Calculated properties

compound, symmetry, system, method, remark, result
ordered Ge0.25Si0.75, "P-4m2, No. 115", "Au_Ge, ordered structure, atoms exchanged with the bulk elements", HSE, not checked against measurements, formation energy with Fermi level in mid gap 1.87 eV; most stable charge with Fermi level in mid gap 0.00 e; formation energy with Fermi level at valence band top (charge +1) 1.59 eV; formation energy with Fermi level at valence band top (charge 0) 1.87 eV; formation energy with Fermi level at valence band top (charge -1) 2.41 eV
bare Cu(111), -, "C atom (bonded to 3 H and Al, and to Cu of the surface) of intact adsorbed AlMe3, coverage 1.14 per nm²", r2SCAN ΔSCF on r2SCAN+rVV10 geometries, "its lab check passed, but had no case like this", "core-level C 1s binding energy (from the Fermi level, calibrated to one measured line) 283.43 eV"
reaction Ru(PhEt)(chd)* → Ru(cyclo[C(CH2CH2)CHCHCHCHCH])(chd)* + H* on Ru(10-15), -, "PhEt: ethylbenzene, chd: 1,3-cyclohexadiene", harmonic transition-state theory on optB88-vdW//rev-vdW-DF2, the same calculation in rev-vdW-DF2 missed its lab check on barriers, log10 of the reaction probability per collision from the gas (300 °C) 0.0
the reaction Ir(MeCp)(chd)* → Ir(cyclo[C(CH2)CHCHCHCH])(chd)* + H* on Ir(111) precovered with 3.7 NH per nm², -, "1.61 nm² cell, chd: 1,3-cyclohexadiene", RPBE//rev-vdW-DF2, the search may have missed a lower arrangement of the layer; any barrier to entering the layer is left out, energy of the transition state relative to the gas-phase reactant 1.67 eV
"amorphous Si28B6P4O75 (BPSG, 3 B : 2 P : 14 Si)", -, "reaction P-O + NH3 → P-NH2 + H-O of one molecule with one P-O bond, for cleavage of one typical 1.57 Å bond between the P under attack (bound to 4 O) and the departing O (bound to 1 P and 1 Si, bond angle 138°)", r2SCAN+rVV10, the glass is a bond-switching model, zero-point correction to the reaction energy (from the free gas and the empty glass) 0.10 eV
gas-phase reaction SiCl3(NMe2) → SiCl2(NMe2) + Cl, -, -, a collision-limit estimate on ωB97M(2)//PBE0-D3(BJ), not checked against measurements, log10 of an upper bound on the high-pressure rate constant in s⁻¹ (200 °C) -34.0; log10 of an upper bound on the high-pressure rate constant in s⁻¹ (300 °C) -25.0; log10 of an upper bound on the high-pressure rate constant in s⁻¹ (400 °C) -18.8
MoO2Br_ads → MoOBr_ads + O_ads on silicon-terminated Mo3Si(110), -, -, RPBE//rev-vdW-DF2, -, activation barrier from the adsorbed reactant 0.67 eV
RuSb3Zr5, "P63/mcm, No. 193", at the r2SCAN equilibrium geometry, HSE06 + Boltzmann transport with a constant mean free path, not checked against measurements, "transverse orbital magnetoresistance Δρ/ρ (averaged over three axes, with field times mean free path at 100 T nm) 6.0 %; transverse orbital magnetoresistance Δρ/ρ (averaged over three axes, with field times mean free path at 1000 T nm) 110 %; longitudinal orbital magnetoresistance Δρ/ρ (averaged over three axes, with field times mean free path at 100 T nm) 3.7 %; longitudinal orbital magnetoresistance Δρ/ρ (averaged over three axes, with field times mean free path at 1000 T nm) 42 %"
a-Si3N4 with 4.3 NH2/nm² and 4.3 NH/nm², -, "reaction N-H* + AlEt3 → N-AlEt2* + C2H6 (AlEt3 = triethylaluminium), in-plane cell area 1.16 nm²", HSE06-D3(BJ)//r2SCAN+rVV10, not checked against measurements; its edge-sharing tetrahedra may be unusually reactive; one patch of a glass that a learned potential made; the slab has a lower form, "reaction energy (from the separated reactants to the adsorbed products) -2.04 eV; reaction energy (from the separated reactants to the separated products) -1.78 eV; reaction energy (from the separated reactants to the separated products, with the surface annealed) -2.49 eV; desorption energy of the gaseous product 0.26 eV"
an adatom of Ti on free-standing monolayer GaS, -, -, r2SCAN+rVV10, the same atoms are lower as another defect; such values missed their lab check, transition level above valence band (0/-1) 2.74 eV; transition level below conduction band (0/-1) 0.07 eV; transition level relative to the vacuum level (0/-1) -3.76 eV
low quartz (silicon dioxide), -, "nearest-neighbor Va_O–F_O pair, in the q = +1 charge state", r²SCAN, -, Bader charge of O (one atom 2.9 Å from the defect's centre) -1.61 e; Bader charge of O (one atom 3.1 Å from the defect's centre) -1.62 e; Bader charge of O (one atom 3.2 Å from the defect's centre) -1.60 e; Bader charge of O (one atom 3.4 Å from the defect's centre) -1.60 e; Bader charge of O (one atom 3.6 Å from the defect's centre) -1.62 e; Bader charge of Si (one atom 3.6 Å from the defect's centre) 3.24 e
cobalt, "Fm-3m, No. 225", "suspended (100)-oriented film, 1.73 nm in thickness,, at 300 K, for charge transport in the [011] direction in a slab of 10 atomic planes", RPBE on rescaled PBEsol geometries, not checked against measurements, ballistic conductance per width 31.9 G₀/nm; ballistic conductance per cross-sectional area 1.39 ×10¹⁵ S/m²; ratio to the bulk's ballistic conductance per area 0.872; ratio to the bulk's conductivity (at the same constant relaxation time) 0.869; share of the ballistic conductance in the majority spin channel 38 %